Cl<sub>3</sub>RbSr (Pnma, no. 62)
functional: r²SCAN+rVV10 shifted to the HSE06 gap
optical absorption edge at 1 μm⁻¹ (direct transitions only): 6.83 eV
theoretical onset energy in excess of the band gap E<sub>g</sub>: 0.04 eV
optical absorption edge at 10 μm⁻¹ (direct transitions only): 7.60 eV
α at 589 nm (direct transitions only): 0.00 per μm
ideal solar cell efficiency η (thickness L = 0.5 μm, direct absorption): 0.0 %

KGdSiSe4 (P21)
functional: r²SCAN+rVV10 shifted to the HSE06 gap
optical absorption edge at 1 μm⁻¹ (direct transitions only): 3.22 eV
theoretical onset energy in excess of the band gap E<sub>g</sub>: 0.15 eV
optical absorption edge at 10 μm⁻¹ (direct transitions only): 3.83 eV
α at 589 nm (direct transitions only): 0.00 per μm
ideal solar cell efficiency η (thickness L = 0.5 μm, direct absorption): 2.6 %

B<sub>3</sub>H<sub>16</sub>Li<sub>3</sub>N<sub>2</sub> (P2<sub>1</sub>, no. 4)
functional: r²SCAN shifted to the HSE06 gap
optical absorption edge at 1 μm⁻¹ (direct transitions only): 7.89 eV
theoretical onset energy in excess of the band gap E<sub>g</sub>: 0.32 eV
optical absorption edge at 10 μm⁻¹ (direct transitions only): 8.41 eV
α at 589 nm (direct transitions only): 0.00 per μm
ideal solar cell efficiency η (thickness L = 0.5 μm, direct absorption): 0.0 %

Ac<sub>2</sub>CuO<sub>4</sub> (I4/mmm, no. 139)
functional: r²SCAN shifted to the HSE06 gap
optical absorption edge at 1 μm⁻¹ (direct transitions only): 3.34 eV
theoretical onset energy in excess of the band gap E<sub>g</sub>: 0.16 eV
optical absorption edge at 10 μm⁻¹ (direct transitions only): 3.48 eV
α at 589 nm (direct transitions only): 0.00 per μm
ideal solar cell efficiency η (thickness L = 0.5 μm, direct absorption): 1.9 %

NaAgPbBr4 (Imma)
functional: r²SCAN+rVV10 shifted to the HSE06 gap
optical absorption edge at 1 μm⁻¹ (direct transitions only): 3.86 eV
theoretical onset energy in excess of the band gap E<sub>g</sub>: 0.20 eV
optical absorption edge at 10 μm⁻¹ (direct transitions only): 4.18 eV
α at 589 nm (direct transitions only): 0.00 per μm
ideal solar cell efficiency η (thickness L = 0.5 μm, direct absorption): 0.1 %

BaS<sub>3</sub>SrZn (Pnma, no. 62)
functional: r²SCAN+rVV10 shifted to the HSE06 gap
optical absorption edge at 1 μm⁻¹ (direct transitions only): 3.39 eV
theoretical onset energy in excess of the band gap E<sub>g</sub>: 0.27 eV
optical absorption edge at 10 μm⁻¹ (direct transitions only): 4.06 eV
α at 589 nm (direct transitions only): 0.00 per μm
ideal solar cell efficiency η (thickness L = 0.5 μm, direct absorption): 1.6 %

Cu<sub>2</sub>F<sub>6</sub>Ni (C2/m, no. 12)
functional: r²SCAN+U shifted to the HSE06 gap
optical absorption edge at 1 μm⁻¹ (direct transitions only): 4.32 eV
theoretical onset energy in excess of the band gap E<sub>g</sub>: 0.38 eV
optical absorption edge at 10 μm⁻¹ (direct transitions only): 6.55 eV
α at 589 nm (direct transitions only): 0.00 per μm
ideal solar cell efficiency η (thickness L = 0.5 μm, direct absorption): 0.0 %

AcO<sub>7</sub>Ta<sub>2</sub>Tl (P4/mmm, no. 123)
functional: r²SCAN shifted to the HSE06 gap
optical absorption edge at 1 μm⁻¹ (direct transitions only): 4.97 eV
theoretical onset energy in excess of the band gap E<sub>g</sub>: 1.24 eV
optical absorption edge at 10 μm⁻¹ (direct transitions only): 5.57 eV
α at 589 nm (direct transitions only): 0.00 per μm
ideal solar cell efficiency η (thickness L = 0.5 μm, direct absorption): 0.0 %